| formula | system | functional | remark | log10 of the net turnover frequency in s⁻¹ at 150 °C, neglecting competing reactions | log10 of the net turnover frequency in s⁻¹ at 250 °C, neglecting competing reactions | log10 of the net turnover frequency in s⁻¹ at 350 °C, neglecting competing reactions |
|---|---|---|---|---|---|---|
| amorphous HfO2 with 6.7 OH/nm² | reaction O-H* + InMe3 → O-InMe2* + CH4 (InMe3 = trimethylindium) at a full inhibitor layer of butanethiol (bound by BuSH + OH* → C4H9S* + H2O; 3.3 per nm²), lateral cell area 1.19 nm², under 10 Pa of gas | transition-state theory on r2SCAN+rVV10 | not checked against measurements; one patch of a glass that a learned potential made; with estimated vibrations | 2.0 | 1.2 | 0.7 |